ScMg4Sr in F-43m, cubic | HSE06 | density of electronic states g(E) within roughly 0.2 eV on either side of the Fermi level: 0.580 states/eV per atom | Hill shear modulus: 20.77 GPa | aggregate Young's modulus Y (VRH): 52.16 GPa | stiffness matrix element C11: 52.19 GPa | stiffness matrix element C12: 27.21 GPa | stiffness matrix element C44: 29.21 GPa
molybdenum monocarbide in Cmcm, orthorhombic, constrained to the MoB lattice | PBEsol | density of electronic states g(E) within roughly 0.2 eV on either side of the Fermi level: 0.502 states/eV per atom | ⟨v_F⟩: 5.345 10⁵ m/s
SbRh3 in Pm-3m, cubic, constrained to the VRh3 lattice | PBEsol | density of electronic states g(E) within roughly 0.2 eV on either side of the Fermi level: 0.540 states/eV per atom | ⟨v_F⟩: 3.571 10⁵ m/s | direction-averaged ω_p: 4.056 eV | product of resistivity and electron mean free path, averaged over directions: 14.66 10⁻¹⁶ Ω m²
PtPd2Mn in P4/mmm, tetragonal | LDA | density of electronic states g(E) within roughly 0.2 eV on either side of the Fermi level: 1.073 states/eV per atom | ⟨v_F⟩: 3.069 10⁵ m/s | spin polarisation of the electronic states near the Fermi level: 30.57 % | max. atomic spin moment m_s: 3.434 μ_B